Simulation summary

LaFeO3 [Imma] by optB88-vdW+U+SOC (remark: doubtful: it includes the strain energy of another functional's geometry) → E − E(P4/mbm) -27.32 meV/atom